DFT results

compound	space group	system	method	remark	surface energy per unit area [J m⁻²]
Ta9Ir8AuGa2Si7	I-4m2	(1 0 5) slab	DFT (r2SCAN)	may be polar	2.54
211 MAX phase vanadium aluminum carbide	-	(10-11) slab	DFT (r2SCAN)	-	2.53